Calculated properties

Calculations on SrYAl₄ in F4̄3m (+1% biaxial strain in the (110) plane) with PET-OMAD-S (machine-learned potential) yield a minimum optical phonon frequency ω_min at the Γ point (imaginary modes negative) of 125.9 cm^-1. With HSE06, we obtain for Nb₂VRh in P4/mmm (+1.5% biaxial strain in the (001) plane) a minimum optical phonon frequency ω_min at the Γ point (imaginary modes negative) of 68.82 cm^-1. With HSE06, we obtain for YNi₄Cu in F4̄3m a minimum optical phonon frequency ω_min at the Γ point (imaginary modes negative) of 114.3 cm^-1. Calculations on TaPd₃ in Pmmn (on the lattice of TaNi3) with PBEsol yield a minimum optical phonon frequency ω_min at the Γ point (imaginary modes negative) of 154.1 cm^-1. Calculations on Ti₂Zn in P6̄2m with PET-OMat-S (machine-learned potential) yield a minimum optical phonon frequency ω_min at the Γ point (imaginary modes negative) of 114.6 cm^-1. Calculations on rutile tin(IV) oxide in P4₂/mnm (-3.6% biaxial strain in the (100) plane, other dimensions held) with PBEsol yield a minimum optical phonon frequency ω_min at the Γ point (imaginary modes negative) of 123.7 cm^-1. With MACE-MPA-0 (machine-learned potential), we obtain for ordered Ba₀.₅Sr₀.₅Te in R3̄m (-1.5% uniaxial strain along [11-20]) a minimum optical phonon frequency ω_min at the Γ point (imaginary modes negative) of 76.75 cm^-1. Calculations on barium silicofluoride in R3̄m (+1% uniaxial strain along [0001]) with r²SCAN yield a minimum optical phonon frequency ω_min at the Γ point (imaginary modes negative) of -27.08 cm^-1. With PBEsol, we obtain for Hf₂V₂C₃ in I4/mmm a minimum optical phonon frequency ω_min at the Γ point (imaginary modes negative) of 175.6 cm^-1. Calculations on BePbZn₂S₄ in I4̄2m (on the lattice of BeHgZn2S4) with B3LYP+SOC yield a minimum optical phonon frequency ω_min at the Γ point (imaginary modes negative) of 47.01 cm^-1. With PBEsol+D3(BJ)-ATM, we obtain for tetragonal VIr (+5.4% shear strain between [110] and [001]) a minimum optical phonon frequency ω_min at the Γ point (imaginary modes negative) of 168.1 cm^-1. With PET-OMat-S (machine-learned potential), we obtain for IrRhPt₄Al₆ in I4/mmm a minimum optical phonon frequency ω_min at the Γ point (imaginary modes negative) of 42.08 cm^-1. Calculations on BaMgPt₂Si in I4̄m2 with PBEsol yield a minimum optical phonon frequency ω_min at the Γ point (imaginary modes negative) of 72.14 cm^-1, a phonon-induced electrical resistivity parallel to the basal plane at 300 K of 25.63 μΩ·cm, a 300 K lattice-scattering resistivity along c of 56.92 μΩ·cm, an e-ph coupling constant of 0.591 and an electronic mean free path at T = 300 K of 4.372 nm. Calculations on TaW₂B₆ in R3̄m (-1.5% uniaxial strain along [11-20]) with HSE06 yield a minimum optical phonon frequency ω_min at the Γ point (imaginary modes negative) of 100.1 cm^-1. With AM05, we obtain for AuAg₄ in Immm a minimum optical phonon frequency ω_min at the Γ point (imaginary modes negative) of 54.12 cm^-1. Calculations on SnPbGe3Si3 in Pm (-2% biaxial strain in the (001) plane) with PET-OMAD-S (machine-learned potential) yield a minimum optical phonon frequency ω_min at the Γ point (imaginary modes negative) of 35.40 cm^-1.